Task: estimate the DFT (r2SCAN) result for NaCuO (sodium copper oxide) (I4/mmm, no. 139).
Answer: highest polar longitudinal frequency 645 cm-1

Q: What does r2SCAN and HSE06 give for PdSnF6 (R-3)?
A: The highest polar longitudinal frequency is 629 cm-1.

Q: What does r2SCAN and r2SCAN+rVV10 give for KCuTe (potassium copper telluride) (P6_3/mmc, no. 194)?
A: The highest polar longitudinal frequency is 194 cm-1.

Task: estimate the r2SCAN+U+rVV10 and HSE06 result for Ba2VS4 (barium vanadium sulfide) (P2_1/m, no. 11).
Answer: highest polar longitudinal frequency 489 cm-1